Simulation summary

compound & space group & system & functional & remark & result & measured \\
\hline
tau-manganese aluminum & - & V_Mn (q = 0) center, in the manganese-rich limit & DFT (r2SCAN) & - & E_f 1.57 eV & - \\
Ta3SiC2 & P6_3/mmc, hexagonal & (10-11) face & DFT (r2SCAN) & - & specific surface energy 2.02 J/m2 & - \\
Ag3SBr & Cmcm & (310) surface & DFT (r2SCAN) & perhaps lowered by a distortion & specific surface energy 0.19 J/m2 & - \\
Sr3HgIn8I32 & C2/m, monoclinic & - & optB86b-vdW & - & net spin moment 0.00 Bohr magnetons per atom & - \\
Rh2TiSn & I4/mmm, tetragonal & - & DFT (r2SCAN) & - & crystallographic density Dx 9.96 g/cm3; energy relative to the most stable decomposition products -40 meV atom⁻¹; cohesive energy Ec 5.49 eV/atom; DOS at EF 0.38 per eV per atom & - \\
LiMgBN2 & I-4m2 & - & DFT (r2SCAN) & - & crystallographic density Dx 1.85 g/cm3; energy relative to the most stable decomposition products -17 meV atom⁻¹; cohesive energy Ec 4.89 eV/atom & LiMgBN2 (tetragonal): density = 1.81 g/cm³ (X-ray density) \\
Ta4Mo9As4 & C2/m, monoclinic & spin-restricted & DFT (r2SCAN) & - & crystallographic density Dx 10.99 g/cm3; cohesive energy Ec 5.73 eV/atom; DOS at EF 0.554 per eV per atom & - \\
Li2CaOS & P6_3/mmc, hexagonal & - & G0W0 from r2SCAN, before the exciton & - & computed G0W0 band gap without excitonic effects 5.95 eV & - \\
Nb3B4 & Immm, orthorhombic & (114) face & DFT (r2SCAN) & - & specific surface energy 2.99 J/m2 & - \\
Ba6Mg19Al4 & F-43m, cubic & - & BEEF-vdW & - & cell volume per atom 28.6 Å³/atom & - \\
chalcopyrite copper aluminum disulfide & I-42d, tetragonal & (110) face & DFT (r2SCAN) & on (110), next to Al and S & kinetic barrier to dissociative adsorption of H2 gas with the r2SCAN meta-GGA 0.82 eV; Ea(H2* dissociation, r2SCAN) 0.89 eV; transition-state (TS) energy for H2 splitting at the r2SCAN level 0.82 eV; E_ads(dissociated H2, adjacent fragments, r2SCAN) -0.14 eV & - \\
Li2UN2 & P-3m1, trigonal & V_N (q = 0) center & r2SCAN+D4 & - & M_tot(with vacancy) − M_tot(pristine) 1.44 Bohr magnetons & - \\
K3Na2Ag3Sn4O12 & C2/m, monoclinic & (101) face & DFT (r2SCAN) & - & VBM depth below vacuum 4.45 eV & - \\
1T-niobium ditelluride & - & - & optB86b-vdW & - & elongation of the equilibrium morphology 1; Wulff shape flatness 2.33; dominant facet family's share of the equilibrium crystal shape (ECS) area 34 %; surface energy weighted by Wulff facet area fractions 0.38 J/m2; formation energy of a 5-nanometer particle -0.331 eV/atom; Wulff crystal sphericity 0.84 & - \\
B7O2N5F2 & P2_1/m, monoclinic & - & r2SCAN+rVV10 & - & E_form -1.90 eV/atom & - \\
LiBaAl3N4 & P-1, triclinic & - & r2SCAN+rVV10 & - & cell volume per atom 12.0 Å³/atom & - \\
Ta2VTe2 & I4/mmm & - & r2SCAN+rVV10 & - & net spin moment 0.00 Bohr magnetons per atom & - \\
RaGeO3 & P6_3/mmc, hexagonal & - & DFT (r2SCAN) & - & net spin moment 0.00 Bohr magnetons per atom & - \\
BaSr5V2O8(AsO4)2 & P-1, triclinic & (010) face & band alignment (HSE06, as a correction to r2SCAN) & about 2.4 eV less on a face of like energy & barrier height for electron injection from GaN (HSE06) 3.00 eV & - \\
La3Ge2Si & Pnma, orthorhombic & - & DFT (r2SCAN) & - & max. atomic moment 0.07 Bohr magnetons; net magnetization 0.00 T; Fermi-level spin polarization magnitude 0.00 %; lowest energy among non-FM spin configurations, referenced to FM -5 meV per magnetic atom & - \\
LaRh & Cmcm, orthorhombic & - & DFT (r2SCAN) & - & E_form -0.77 eV/atom & formation enthalpy = -113 kJ/mol, or -0.584 eV/atom (298 K, high temperature calorimetry) \\
ε-tantalum nitride & P-62m, hexagonal & H_i center & DFT (r2SCAN) & - & binding energy of a single interstitial H atom -0.89 eV & - \\
BaCu8In7O15F & Cm, monoclinic & (110) face & DFT (r2SCAN) & may be polar & specific surface energy 0.90 J/m2 & - \\
Li3In2AlTe6 & I-42d, tetragonal & - & r2SCAN+rVV10 & - & crystallographic density Dx 4.56 g/cm3; energy relative to the most stable decomposition products 0 meV atom⁻¹; cohesive energy Ec 3.18 eV/atom & - \\